Calculated properties

Within DFT-PBEsol, triclinic Ag₂HgGeSe₂Te₂ in No. 1 is found to have a volume per atom of 28.9 A^3/atom.